Formula	Space group	System	Functional	Remark	Result
lithium bisulfide (LiSH)	No. 54	-	derived from HSE06, and from the study of self-trapping (r2SCAN+rVV10, with the carrier's self-interaction removed), with any spin-orbit correction	-	calculated band gap, with any spin-orbit shift, less the depth of the self-trapped hole's level 2.85 eV
alpha-nickel sulphide	No. 194	C at an interstitial site	r2SCAN meta-GGA	-	binding energy of one added C atom -4.31 eV; volume that one added C atom takes up 12.3 Å³; change of the cell's net moment with one C atom added 0.00 μB
KTmBr4(130)	No. 15	-	r2SCAN+rVV10	perhaps lowered by a distortion	surface energy 0.1 J/m²
K2ZnBr4	P21/m	-	r2SCAN+rVV10	-	net magnetic moment 0.0 μB per atom
MnIr2	No. 71	-	r2SCAN meta-GGA	-	magnetisation with spins free to turn 0.00 T; lead of the lowest order, collinear or not, over parallel spins 218 meV per magnetic atom
Nd3GdAl4O12	No. 6	-	r2SCAN meta-GGA	4f moments left out; the magnetic order is undecided	largest atomic moment 6.88 μB; magnetisation 0.39 T; lead of parallel spins over the best other order 0.0 meV per magnetic atom
Ca4As2S	No. 227	-	HSE06 hybrid DFT	-	calculated band gap 1.5 eV
BiInS	C2/m	-	vdW-DF3-opt2	-	density 6.71 g/cm³; energy above competing phases 52 meV/atom
Pd6Ag5Sn	No. 10	-	r2SCAN meta-GGA	-	calculated band gap 0.0 eV
W	Pm-3n	-	DFT (PBEsol)	-	formation energy 0.1 eV per atom
NiIrGa	No. 12	-	r2SCAN meta-GGA	-	largest atomic moment 0.75 μB; magnetisation 0.18 T; size of the spin polarisation at Fermi level 23 %; lead of parallel spins over the best other order 28 meV per magnetic atom
Fe3Ni6Ga	No. 11	-	r2SCAN meta-GGA	-	bulk modulus 193 GPa